First-principles data

formula & case & theory & remark & result \\
\hline
the second transition state in the aqueous cleavage of the Si-N bond of SiF3-NHSiH3 (a cluster model of silicon nitride) by H2PO4⁻ & 3 further explicit waters, etchant at 1 mol/L, associative path; at this point: 2 H transfers & B3LYP-D4/C-PCM & - & d(Si–N) for the bond to the leaving group 1.791 Å; modulus of the imaginary frequency ω$_{i}$ 970 cm-1 \\
fifth transition state in the aqueous cleavage of the Si-N bond of Si(NH2)3-NHCH3 (a cluster model of SiCN) by HF with H3O⁺ & 3 further explicit waters, etchant at 1 mol/L, its parts already together, associative path; at this point: Si-N breaks & B3LYP-D4/C-PCM & - & d(Si–N) for the bond to the leaving group 2.908 Å; modulus of the imaginary frequency ω$_{i}$ 114 cm-1 \\
fourth transition state in the aqueous cleavage of the Si-N bond of Si(NH2)(OH)2-N(SiH3)2 (a cluster model of silicon nitride) by HF2⁻ & 3 further explicit waters, etchant at 1 mol/L, associative path; at this point: Si-N breaks & B3LYP-D4/C-PCM & - & d(Si–N) for the bond to the leaving group 2.576 Å; modulus of the imaginary frequency ω$_{i}$ 85 cm-1 \\
second intermediate that forms as water, with the help of HF, splits the Si–N bond of the silicon nitride model cluster Si(NH$_{2}$)$_{3}$-N(SiH$_{3}$)$_{2}$ in aqueous solution & 3 further explicit waters, etchant at 1 mol/L, associative path; at this point: adduct & B3LYP-D4/C-PCM & - & d(Si–N) for the bond to the leaving group 1.765 Å; length of the new Si-O bond 1.788 Å; angle between the newly bound group and the leaving group at the reaction center 94 degrees \\
second transition state in the aqueous cleavage of the Si-N bond of Si(OH)-NH at a corner of the cage Si4(NH)6, whose other corners bear H (a cluster model of silicon nitride) by F⁻ & 3 further explicit waters, etchant at 1 mol/L, associative path; at this point: H transfer & B3LYP-D4/C-PCM & - & d(Si–N) for the bond to the leaving group 1.943 Å; modulus of the imaginary frequency ω$_{i}$ 862 cm-1 \\
the second intermediate in the aqueous cleavage of the Si-N bond of Si(NH2)3-N(CH3)2 (a cluster model of SiCN) by water (helped by H3PO4) & 3 further explicit waters, etchant at 1 mol/L, associative path; at this point: adduct & B3LYP-D4/C-PCM & - & d(Si–N) for the bond to the leaving group 1.968 Å; length of the new Si-O bond 1.646 Å; angle between the newly bound group and the leaving group at the reaction center 91 degrees \\
the third intermediate in the aqueous cleavage of the Si-N bond of Si(NHSiH3)F2-NHSiH3 (a cluster model of silicon nitride) by HF with H3O⁺ & 3 further explicit waters, etchant at 1 mol/L, its parts already together, associative path; at this point: adduct & B3LYP-D4/C-PCM & - & d(Si–N) for the bond to the leaving group 1.818 Å \\
eighth intermediate in the aqueous cleavage of the Si-N bond of Si(NH2)2(OH)-N(SiH3)2 (a cluster model of silicon nitride) by water (helped by H3PO4) & 3 further explicit waters, etchant at 1 mol/L, associative path; at this point: adduct & B3LYP-D4/C-PCM & - & d(Si–N) for the bond to the leaving group 2.016 Å \\
the first transition state in the aqueous cleavage of the Si-N bond of Si(NH2)2-NH in the ring Si(NH2)2NH(SiH2NH)2 (a cluster model of silicon nitride) by HF with H3O⁺ & 3 further explicit waters, etchant at 1 mol/L, its parts already together, associative path; at this point: Si-F forms & B3LYP-D4/C-PCM & - & d(Si–N) for the bond to the leaving group 1.678 Å; modulus of the imaginary frequency ω$_{i}$ 111 cm-1; r(Si–F, forming) 2.470 Å; angle between the incoming and leaving groups at the reaction center 78 degrees \\
the third transition state in the aqueous cleavage of the Si-N bond of Si(NH2)2(OH)-NHSiH3 (a cluster model of silicon nitride) by H2SO4 & 3 further explicit waters, etchant at 1 mol/L, its parts already together, associative path; at this point: Si-O breaks and H transfer & B3LYP-D4/C-PCM & - & d(Si–N) for the bond to the leaving group 1.747 Å; modulus of the imaginary frequency ω$_{i}$ 492 cm-1 \\
fifth transition state in the aqueous cleavage of the Si-N bond of Si(OH)-NH at a corner of the cage Si4(NH)6, whose other corners bear H (a cluster model of silicon nitride) by water (helped by H3PO4) & 3 further explicit waters, etchant at 1 mol/L, associative path; at this point: Si-O breaks & B3LYP-D4/C-PCM & the vibrations don't confirm a saddle & d(Si–N) for the bond to the leaving group 2.022 Å; modulus of the imaginary frequency ω$_{i}$ 15 cm-1 \\
first transition structure in the reaction where the OH⁻ anion cleaves the Si–N bond of Si(NH$_{2}$)F$_{2}$–NH$_{2}$ (a molecular model of silicon nitride) in water & 3 further explicit waters, etchant at 1 mol/L, associative path; at this point: Si-O forms and H transfer & B3LYP-D4/C-PCM & - & d(Si–N) for the bond to the leaving group 1.697 Å; modulus of the imaginary frequency ω$_{i}$ 73 cm-1; r(Si–O, forming) 3.024 Å; angle between the incoming and leaving groups at the reaction center 71 degrees \\